First-principles data

With DD-PBE0 on HSE06 geometries, we obtain for osmium substituting for magnesium in MgO (magnesium oxide) (charge -1, spin 1/2, about D4h symmetry, nucleus: Mg with 6 O at 2.08 to 2.13 Å, 2.94 Å from the atom with the most spin, mean of 4 alike) (remark: the isotropic part lacks core polarization) an isotropic hyperfine constant a(²⁵Mg) of -0.20 MHz and a ²⁵Mg axial hyperfine parameter b (A∥ = a + 2b) of -0.14 MHz.